Computed values

rev-vdW-DF2 predicts that SiN(C(CH3)(NCH3))(CH3)/Ru(10-15) has a Bader charge on the adsorbate (net) of 0.35 e, a work function change upon adsorption at one adsorbate per 1.35 nm² of -1.11 eV and a highest harmonic vibrational frequency of the adsorbate of 3066 cm^-1.

rev-vdW-DF2 gives atomic H adsorbed on Mo(110) precovered with 6.8 N per nm² (1.75 nm² cell) a Bader charge on the adsorbate (net) of -0.41 e, a ΔΦ_ads of 0.00 eV and a highest harmonic vibrational frequency of the adsorbate of 1234 cm^-1.

rev-vdW-DF2 gives CHCCH adsorbed on N-terminated ε-TaN(10-11) a Bader charge on the adsorbate (net) of -1.09 e, a work function change upon adsorption at one adsorbate per 1.12 nm² of -0.01 eV and a highest harmonic vibrational frequency of the adsorbate of 3016 cm^-1.

rev-vdW-DF2 gives Si-terminated IrSi(011) slab (axes b < a < c) carrying adsorbed SiH2CH3 a Bader charge on the adsorbate (net) of 0.55 e, a work function change upon adsorption at one adsorbate per 1.57 nm² of -0.27 eV and a highest harmonic vibrational frequency of the adsorbate of 3014 cm^-1.

r2SCAN+rVV10 predicts that MoO2Cl2 adsorbate on the clean (111) surface of aluminum (molecular adsorption, coverage 0.91 nm⁻²) (remark: partly dissociated, with a bond stretched by over 18%; at best metastable, as a reacted form is lower in r2SCAN+rVV10; some Bader basins are ill defined) has a Bader charge on the adsorbate (net, positive for electron loss) of -3.58 e.

r2SCAN+rVV10 predicts that WCl5 adsorbed on hydroxylated monoclinic HfO2(-111), with 2.3 terminal OH and 2.3 bridging OH per nm² (coverage 0.76 per nm², intact) (remark: at best metastable, as a reacted form is lower in r2SCAN+rVV10; a bond of the surface opens) has a Bader charge on the adsorbate (net, positive for electron loss) of -0.43 e, a change in vacuum level on adsorption of 1.03 eV and an absolute Hirshfeld spin moment of the adsorbate of 1.02 μB.

rev-vdW-DF2 gives CH3C(CH)OH adsorbed on Al/Rh-terminated RhAl(110) a Bader charge on the adsorbate (net) of -0.68 e, a work function change upon adsorption at one adsorbate per 1.01 nm² of -0.69 eV and a highest harmonic vibrational frequency of the adsorbate of 3416 cm^-1.

rev-vdW-DF2 gives CHNH2 adsorbed on Co/Si-terminated CoSi(100) a Bader charge on the adsorbate (net) of -0.62 e, a work function change upon adsorption at one adsorbate per 1.17 nm² of -0.70 eV and a highest harmonic vibrational frequency of the adsorbate of 3454 cm^-1.

rev-vdW-DF2 gives Al(CH3)2Cl adsorbed on Al-terminated θ-CuAl2(001) precovered with 15.7 Al per nm² (surface cell area 1.46 nm²) a Bader charge on the adsorbate (net) of -0.29 e, a ΔΦ_ads of 0.07 eV and a highest harmonic vibrational frequency of the adsorbate of 2995 cm^-1.

r2SCAN+rVV10 predicts that atomic N adsorbed on bare TiN(111), ending in Ti (surface coverage 1.08 /nm²) (remark: the slab's magnetism is unchecked; the slab's magnetism is probably much exaggerated) has a Bader charge on the adsorbate (net, positive for electron loss) of -1.50 e, a change in work function on adsorption (ΔΦ) of 0.05 eV and an absolute Hirshfeld spin moment of the adsorbate of 0.01 μB.

r2SCAN+rVV10 gives the TMA precursor adsorbed on bare Cu(100) (molecular adsorption, coverage 0.99 nm⁻²) a Bader charge on the adsorbate (net, positive for electron loss) of 0.13 e and a change in work function on adsorption (ΔΦ) of -0.37 eV.

r2SCAN+rVV10 predicts that the H atom adsorbed on pristine Si(100) in the p(2×2) buckled-dimer reconstruction (surface coverage 0.85 /nm²) has a Bader charge on the adsorbate (net, positive for electron loss) of -0.66 e, a change in vacuum level on adsorption of -0.08 eV and an absolute Hirshfeld spin moment of the adsorbate of 0.00 μB.